With HSEsol, we obtain for pyrochlore lutetium titanate (at 1.5 GPa) a calculated band gap of 4.26 eV.
Calculations on CaRhAl4Si2 in P4/mmm (on the lattice of SrRhAl4Si2) with DFT (PBEsol) yield a density of states within about 0.2 eV of the Fermi level of 0.225 states/eV per atom.
Calculations on Rb2CaCl2I2 in I4/mmm (+2% biaxial strain in the (001) plane) with HSE06+BSE yield a refractive index at 589 nm with excitons of 1.912.
With HSE06 hybrid DFT, we obtain for Mn4SSe3 in Cm (remark: not the ground state) a largest spin moment on one atom of 4.601 μB.
With HSE06 hybrid DFT, we obtain for MgMoF6 in R-3 a largest spin moment on one atom of 1.287 μB.
Calculations on Cd5HgZn2S8 in P3m1 with DFT (PBEsol) yield a formation energy of -0.61 eV per atom.
With HSE06 hybrid DFT, we obtain for Ir2Si3 in P-3m1 a density of states within about 0.2 eV of the Fermi level of 0.182 states/eV per atom, a shear modulus (Hill average) of 61.32 GPa, a Young's modulus (Hill average) of 169.0 GPa, an elastic constant C11 of 306.7 GPa, an elastic constant C12 of 216.4 GPa and an elastic constant C13 of 178.3 GPa.
Calculations on TaNb2CN2 in Cm with r2SCAN meta-GGA yield an electron-phonon coupling constant λ of 0.356 and an electrons' mean free path at 300 K of 5.341 nm.
Calculations on La4CSeS2 in P2/m with DFT (PBEsol) yield a lowest optical phonon at the zone centre (negative if imaginary) of 74.96 cm⁻¹, an electron-phonon coupling constant λ of 0.442 and an electrons' mean free path at 300 K of 5.292 nm.
With HSE06 hybrid DFT, we obtain for NiPt in Pm-3m (remark: doubtful) a mean Fermi velocity of 4.554 10⁵ m/s.
With DFT (PBEsol), we obtain for CsRb2AuC4N4 in Cc (remark: doubtful: the cell isn't fully relaxed) a bulk modulus of 15 GPa.
Calculations on Ta3Tl in P4/mmm with HSE06 hybrid DFT (remark: without LO-TO splitting) yield a highest zone-center phonon frequency of 186 cm⁻¹.
Calculations on TiMnAl2 in P4/mmm with PBEsol+SOC yield a calculated band gap of 0.00 eV.
Calculations on Hf4RhGa in P4/mmm with PET-MAD-S 1.6 (machine-learned potential) yield a shear modulus (Hill average) of 45.51 GPa, a Young's modulus (Hill average) of 121.4 GPa, an elastic constant C11 of 165.1 GPa, an elastic constant C12 of 102.7 GPa, an elastic constant C13 of 105.0 GPa and an elastic constant C33 of 141.2 GPa.
Calculations on Sc3HfCu2 in P4/mmm with DFT (PBEsol) (remark: without LO-TO splitting) yield a highest zone-center phonon frequency of 220 cm⁻¹.
With DFT (PBEsol), we obtain for BaSrTe2 in R-3m (-1.5% uniaxial strain along [11-20]) a static dielectric constant of 12.1.